Task: estimate the HSE06 hybrid DFT result for As_Al near the Al₂O₃/cation-terminated In₀.₅Ga₀.₅As(001) interface (2.1 Å into the amorphous Al2O3 from interface 1, the upper cation-terminated (001) face of In0.5Ga0.5As against Al2O3, at a site bonded to 6 O) (remark: one site in one model; one charge is only metastable; includes a wider rearrangement of the stack; not converged with the cell's size; this method missed its lab check).
Answer: +1/0 trap level above the valence band edge of amorphous Al₂O₃ 1.32 eV and trap level (+1/0) below EC of a-Al₂O₃ 4.12 eV

Q: What does TASK give for an O vacancy with added H near the interface of amorphous Al2O3 on amorphous SiO2 (1.2 Å into the amorphous Al2O3 from interface 2) (remark: one site in one model; a metastable level in HSE06; the same calculation in HSE06 missed its lab check)?
A: The +1/0 trap level above the valence band edge of amorphous Al₂O₃ is 4.62 eV and the 0/-1 trap level above the valence band edge of amorphous Al₂O₃ is 2.89 eV.